First-principles data

At the LAK on r2SCAN geometries level, a Zn atom (bonded to 5 O; 3.24 Å from the defect) at interstitial H (charge -1; as a hydroxyl; nearest metals Ga at 2.4 Å, Ga at 2.5 Å, Ga at 2.7 Å, In at 2.8 Å and Ga at 2.9 Å) in amorphous InGaZnO4 (a-InGaZnO4) (remark: such values missed their lab check; a learned potential made the glass; it may ionize in a larger cell; metals trap two of the electrons, and in HSE06 such forms are almost never as stable as charge +1) shows a ⁶⁷Zn NMR quadrupolar coupling parameter C_Q of 10.9 MHz.